According to r2SCAN, PdSb2Tb [P4/nmm] has a Vzz at the Pd nucleus of 3.11 ×10²¹ V/m², an EFG asymmetry parameter η at the Pd site of 0.00, an unsigned quadrupole coupling constant (QCC) of Pd of 49.6 MHz and a highest Pd NQR frequency of 14.9 MHz. According to r2SCAN, Mn2Ni3Rh3 [Pmmm] has a Vzz at the Mn nucleus of -0.84 ×10²¹ V/m², an EFG asymmetry parameter η at the Mn site of 0.52, an unsigned quadrupole coupling constant (QCC) of Mn of 6.67 MHz and a highest Mn NQR frequency of 1.91 MHz. According to r2SCAN, Ba2Ga7Pd [P-4m2] has a Vzz at the Ba nucleus of 1.74 ×10²¹ V/m², an EFG asymmetry parameter η at the Ba site of 0.90, an unsigned quadrupole coupling constant (QCC) of Ba of 9.94 MHz, a highest Ba NQR frequency of 5.60 MHz, a Vzz at the Pd nucleus of 3.79 ×10²¹ V/m² and an EFG asymmetry parameter η at the Pd site of 0.00. At the r2SCAN level, Pd2Pt5Sc [I4/mmm] shows a Vzz at the Sc nucleus of -0.60 ×10²¹ V/m², an EFG asymmetry parameter η at the Sc site of 0.00, an unsigned quadrupole coupling constant (QCC) of Sc of 3.20 MHz, a highest Sc NQR frequency of 0.686 MHz, a Vzz at the Pd nucleus of 0.79 ×10²¹ V/m² and an EFG asymmetry parameter η at the Pd site of 0.00. At the r2SCAN level, AuIn2Ga [R3m] shows a Vzz at the Ga nucleus of -1.96 ×10²¹ V/m², an EFG asymmetry parameter η at the Ga site of 0.00, an unsigned quadrupole coupling constant (QCC) of Ga of 8.09 MHz and a highest Ga NQR frequency of 4.05 MHz. According to r2SCAN, Ca2O9Si3Sr [P-1] has a Vzz at the Sr nucleus of 10.5 ×10²¹ V/m², an EFG asymmetry parameter η at the Sr site of 0.75, an unsigned quadrupole coupling constant (QCC) of Sr of 77.3 MHz and a highest Sr NQR frequency of 12.3 MHz. According to r2SCAN+rVV10, Bi2CaIn5 [Pbam] has a Vzz at the Ca nucleus of -0.43 ×10²¹ V/m², an EFG asymmetry parameter η at the Ca site of 0.51, an unsigned quadrupole coupling constant (QCC) of Ca of 0.428 MHz, a highest Ca NQR frequency of 0.089 MHz, a Vzz at the Bi nucleus of 28.8 ×10²¹ V/m² and an EFG asymmetry parameter η at the Bi site of 0.17. At the r2SCAN level, AgS4TlY2 [Cmcm] shows a Vzz at the Tl nucleus of 10.4 ×10²¹ V/m², an EFG asymmetry parameter η at the Tl site of 0.31, a Vzz at the Ag nucleus of -1.66 ×10²¹ V/m², an EFG asymmetry parameter η at the Ag site of 0.01, a Vzz at the Y nucleus of 1.65 ×10²¹ V/m² and an EFG asymmetry parameter η at the Y site of 0.89. According to r2SCAN, Co2Ni3 [R-3m] has a Vzz at the Co nucleus of 3.00 ×10²¹ V/m², an EFG asymmetry parameter η at the Co site of 0.00, an unsigned quadrupole coupling constant (QCC) of Co of 30.5 MHz and a highest Co NQR frequency of 6.53 MHz. At the r2SCAN+rVV10 level, H4K2O6Te [C2/c] shows a Vzz at the Te nucleus of 10.8 ×10²¹ V/m² and an EFG asymmetry parameter η at the Te site of 0.74. At the r2SCAN level, Rb3Sn4Zn [Pmmn] shows a Vzz at the Zn nucleus of -6.33 ×10²¹ V/m², an EFG asymmetry parameter η at the Zn site of 0.16, an unsigned quadrupole coupling constant (QCC) of Zn of 18.7 MHz and a highest Zn NQR frequency of 5.58 MHz. At the r2SCAN level, GaNi4Ti3 [P4/mmm] shows a Vzz at the Ni nucleus of -1.22 ×10²¹ V/m², an EFG asymmetry parameter η at the Ni site of 0.83, an unsigned quadrupole coupling constant (QCC) of Ni of 4.79 MHz, a highest Ni NQR frequency of 2.66 MHz, a Vzz at the Ga nucleus of 0.62 ×10²¹ V/m² and an EFG asymmetry parameter η at the Ga site of 0.00. According to r2SCAN, CaCu5Y4 [P4/mmm] has a Vzz at the Ca nucleus of -1.16 ×10²¹ V/m², an EFG asymmetry parameter η at the Ca site of 0.00, an unsigned quadrupole coupling constant (QCC) of Ca of 1.15 MHz and a highest Ca NQR frequency of 0.246 MHz. At the r2SCAN level, BeHV [Cmcm] shows a Vzz at the V nucleus of 2.70 ×10²¹ V/m², an EFG asymmetry parameter η at the V site of 0.05, an unsigned quadrupole coupling constant (QCC) of V of 3.40 MHz, a highest V NQR frequency of 0.728 MHz, a Vzz at the Be nucleus of -0.10 ×10²¹ V/m² and an EFG asymmetry parameter η at the Be site of 0.82. At the r2SCAN level, Ca2Ga3Ge [Pmm2] shows a Vzz at the Ge nucleus of 2.65 ×10²¹ V/m², an EFG asymmetry parameter η at the Ge site of 0.84, an unsigned quadrupole coupling constant (QCC) of Ge of 12.6 MHz and a highest Ge NQR frequency of 1.97 MHz. According to r2SCAN, O6PaPbW [P-31c] has a Vzz at the Pb nucleus of -0.21 ×10²¹ V/m², an EFG asymmetry parameter η at the Pb site of 0.00, a Vzz at the W nucleus of -18.4 ×10²¹ V/m², an EFG asymmetry parameter η at the W site of 0.00, a Vzz at the O nucleus of 2.65 ×10²¹ V/m² and an EFG asymmetry parameter η at the O site of 0.45. At the r2SCAN+rVV10 level, C7H2NBr2Cl [P21/m] shows a Vzz at the H nucleus of 2.88 ×10²¹ V/m², an EFG asymmetry parameter η at the H site of 0.09, an unsigned quadrupole coupling constant (QCC) of H of 0.199 MHz, a highest H NQR frequency of 0.154 MHz, a Vzz at the N nucleus of -7.86 ×10²¹ V/m² and an EFG asymmetry parameter η at the N site of 0.10. According to r2SCAN, Li3Cr2HfS6 [C2/m] has a Vzz at the Cr nucleus of 3.11 ×10²¹ V/m², an EFG asymmetry parameter η at the Cr site of 0.07, an unsigned quadrupole coupling constant (QCC) of Cr of 11.3 MHz, a highest Cr NQR frequency of 5.65 MHz, a Vzz at the Hf nucleus of -5.83 ×10²¹ V/m² and an EFG asymmetry parameter η at the Hf site of 0.05. According to r2SCAN, AgCa5Zn4 [P4/mmm] has a Vzz at the Ag nucleus of -2.00 ×10²¹ V/m² and an EFG asymmetry parameter η at the Ag site of 0.00. At the r2SCAN+rVV10 level, CuS2TeTlZr [Cmcm] shows a Vzz at the Tl nucleus of 8.06 ×10²¹ V/m², an EFG asymmetry parameter η at the Tl site of 0.85, a Vzz at the Cu nucleus of 1.85 ×10²¹ V/m², an EFG asymmetry parameter η at the Cu site of 0.25, an unsigned quadrupole coupling constant (QCC) of Cu of 9.84 MHz and a highest Cu NQR frequency of 4.97 MHz. At the r2SCAN level, ordered Cs0.5Rb0.5N3 [I422] shows a Vzz at the Cs nucleus of -0.76 ×10²¹ V/m², an EFG asymmetry parameter η at the Cs site of 0.00, an unsigned quadrupole coupling constant (QCC) of Cs of 0.063 MHz, a highest Cs NQR frequency of 0.014 MHz, a Vzz at the Rb nucleus of -0.169 ×10²¹ V/m² and an EFG asymmetry parameter η at the Rb site of 0.00. At the r2SCAN level, Be3Ni4Si [R-3m] shows a Vzz at the Si nucleus of -0.36 ×10²¹ V/m² and an EFG asymmetry parameter η at the Si site of 0.00. According to r2SCAN, Mg2Pt2Ga3 [C2/m] has a Vzz at the Mg nucleus of -1.73 ×10²¹ V/m², an EFG asymmetry parameter η at the Mg site of 0.61, an unsigned quadrupole coupling constant (QCC) of Mg of 8.31 MHz and a highest Mg NQR frequency of 2.35 MHz. At the r2SCAN level, Ga5Mg2Rh3 [C2/c] shows a Vzz at the Mg nucleus of 1.60 ×10²¹ V/m², an EFG asymmetry parameter η at the Mg site of 0.45, an unsigned quadrupole coupling constant (QCC) of Mg of 7.71 MHz and a highest Mg NQR frequency of 2.23 MHz.